Calculated properties

* clean (0001)-oriented α-Al2O3 surface, F atom (in F4Mo; bonded to Mo; one of 3 alike) of reacted MoF6 (split into F4Mo (on Al and O) and 2 × F (on Al)), adsorbate coverage of 0.73 per nm²: HSE06 ΔSCF on r2SCAN+rVV10 geometries (remark: its lab check passed, but had no case like this; other products may be lower; less sure, as electrons probably drifted into a level that the hole pulls down) core-level F 1s binding energy (from the vacuum level of the adsorbate-free surface, calibrated to one measured line) 690.16 eV
* Si(111) with a full monolayer of H, one bound to each top Si atom, F atom (in F2N; bonded to N; one of 2 alike) of reacted NF3 (split into F2N (on Si) and F (on Si)), adsorbate coverage of 0.87 per nm²: HSE06 ΔSCF on r2SCAN+rVV10 geometries (remark: other products may be lower; less sure, as electrons probably drifted into a level that the hole pulls down) core-level F 1s binding energy (from the vacuum level of the adsorbate-free surface, calibrated to one measured line) 690.50 eV